First-principles data

polar orthorhombic (Pca21) HfO2 with Y on 6.25% of the cation sites and Nb on 6.25% of the cation sites, stress-free, one quasi-random Hf28Y2Nb2O64 cell, uniform polarization reversal with oxygen crossing the cation planes, through Pbcm
functional: r²SCAN+rVV10
remark: not checked against measurements
switching barrier E_b: 156.2 meV per formula unit
energy of the switched state relative to the initial state, with the dopant sites unchanged: 1.2 meV per formula unit
spontaneous polarisation along c, taken as half the switched charge: 67.7 μC/cm²

amorphous oxide with a metal composition of In:Ga:Zn = 2:2:1, Ga atom (bonded to 4 O at 1.82 to 1.89 Å) (the lower in coupling of 2 such), non-defective cell, melt-quench realization 7
functional: r²SCAN
remark: such values missed their lab check; a learned potential made the glass
⁷¹Ga quadrupolar coupling constant C_Q: -9.9 MHz
EFG asymmetry parameter η: 0.61

cubic AlAs, complex of a H interstitial and an O substitutional on As (H_i–O_As), charge 0, Cs symmetry, local vibrational mode: the 9th highest of 10 found about its light atoms, in a phonon gap
functional: r²SCAN
remark: further local modes may be missing
fraction of the mode's kinetic energy on a nearby As atom (3rd largest contribution among 3 such atoms): 0.03

a 2-atom W cluster on monolayer MoSe2, unreacted with the surface
functional: r²SCAN+rVV10
remark: this method missed its lab check; rests on an intact structure that is metastable against reacting with the surface
energy of the heaped or upright form less the flat-lying form: 0.07 eV

fluorinated α-Al2O3(0001), θ(F) = 15.3 nm⁻², reaction Al* + F* + SiI4(g) → AlI* + SiFI3(g) at a top Al atom (originally bonded to 3 O and 3 F), surface area of 1.37 nm² per cell
functional: ωB97M-V//r²SCAN+rVV10
remark: not checked against measurements
reaction energy of the ligand's uptake: 1.21 eV

SiH2Cl2 adsorbed on bare Rh(111), coverage 1.01 per nm², reacted: split into SiCl2 (on Rh) and 2 × H (on Rh), 2 Si-H bonds opened
functional: rev-vdW-DF2
remark: the same calculation in r2SCAN+rVV10 missed its lab check
reactive adsorption energy relative to the gas-phase molecule (negative = exothermic): -3.10 eV

the reaction SiI2* → SiI* + I* on Co/Si-terminated CoSi(100)
functional: rev-vdW-DF2
remark: not checked against measurements
ΔE of reaction with adsorbates at infinite separation: 0.05 eV

Ta(HN(CH3)2)(N(CH3)2)2(NH2) adsorbed on N-terminated ε-TaN(10-11)
functional: optB88-vdW//rev-vdW-DF2
remark: the same calculation in rev-vdW-DF2 missed its lab check
formation energy referenced to solid Ta and gas-phase CH4, NH3 and H2: 0.30 eV

clean Si(001)-(2×1) surface, band of the antisymmetric deformation of GeH3 bonded to Ge (2 modes per cell) at the reacting site after the step GeH4(g) → GeH3* + H* (at neighbouring atoms of two dimers in one row (bare Ge and bare Ge)), in-plane cell area of 2.4 nm²
functional: rev-vdW-DF2
remark: not checked against measurements; the product may have lower forms
infrared intensity per cell for polarization perpendicular to the surface: 0.7 km/mol

gas-phase dissociation CF3CF=CH2⁻ → CF3⁻ + CH2=CF, parent molecule: 2,3,3,3-tetrafluoropropene
functional: ωB97M-V//ωB97X-D3(BJ)
remark: not checked against measurements; the ion is at best metastable
ΔE of dissociation at 0 K: 2.42 eV

reaction Mo(CH2CHCH2)Cp(CO)2(g) + 5 NH3(g) → Mo(s) + CH2CCH2(g) + 5 HCN(g) + 2 CO(g) + 8 H2(g)
functional: ωB97M(2) with measured sublimation enthalpies
remark: the same calculation in ωB97M-V missed its lab check
Δ_rH(298 K): 10.95 eV

second intermediate in the aqueous cleavage of the Sn-O bond of Sn(OH)3-OGa(OH)2(H2O) (a cluster model of an oxide of In, Ga, Zn or Sn, such as IGZO or ITO) by HF with H3O⁺, 3 further explicit waters, etchant at 1 mol/L, its parts already together, a path on which the metal first binds the new group; at this point: with the bond whole and a new group other than water on the metal
functional: ωB97M-V/SMD//B3LYP-D4
WBI(Sn–O_leaving): 0.15
IAO atomic charge at the Sn centre: 2.02 e
IAO atomic charge on the departing O atom: -0.70 e
Sn-F Wiberg bond order (new bond): 0.50

amorphous oxide with a metal composition of In:Ga:Zn = 1:3:2, O atom (bonded to 1 In, 1 Ga and 1 Zn; 3.75 Å from the defect) at an O vacancy (charge +2; the missing O was bonded to 3 Ga; nearest metals Ga at 2.3 Å, Ga at 2.6 Å, Ga at 2.8 Å, Ga at 2.8 Å and Zn at 2.9 Å)
functional: r²SCAN
remark: not checked against measurements; a learned potential made the glass; without the cell's charged background, about 0.2 eV higher per unit of positive charge; with the core hole its sign may differ
initial-state O 1s core-level shift (CLS) from the mean O binding energy in the defect-free film: -0.02 eV
initial-state ΔBE(O 1s) vs. the same atom without the defect: 0.13 eV

free-standing (-111) slab of monoclinic (P21/c) HfO2 with 6 cation layers, bare, doped with 1 N for O and 1 F for O per 44 Å² cell, dopants in the outermost cation layer
functional: r²SCAN+rVV10
remark: not checked against measurements; the k-mesh can miss a band edge
depth of the valence band maximum below the vacuum level of the face near the dopants: 6.40 eV
E_vac − E_VBM at the far surface: 6.85 eV
electron affinity χ on the dopant side: 2.23 eV
electron affinity of the far surface: 2.68 eV
theoretical band gap E_g (counting any surface states): 4.17 eV

amorphous oxide with a metal composition of In:Ga:Zn = 5:1:6, Zn atom (bonded to 4 O; 2.24 Å from the defect) at an O vacancy holding one H (charge -1; as H on metal; the missing O was bonded to 1 In and 3 Zn; nearest metals Zn at 1.6 Å, Zn at 1.8 Å, In at 2.0 Å, Zn at 2.2 Å and Zn at 3.1 Å)
functional: HSE06 on r²SCAN geometries
remark: such values missed their lab check; a learned potential made the glass; it may ionize in a larger cell; metals trap two of the electrons, and in HSE06 such forms are almost never as stable as charge +1
zinc-67 quadrupolar coupling C_Q: -29.6 MHz

gaseous CHI⁻, doublet, anion of: iodomethylene
functional: ωB97X-D3(BJ)
harmonic frequency 1 of 3 (lowest to highest): 390 cm-1
harmonic frequency 2 of 3 (lowest to highest): 1027 cm-1
harmonic frequency 3 of 3 (lowest to highest): 2841 cm-1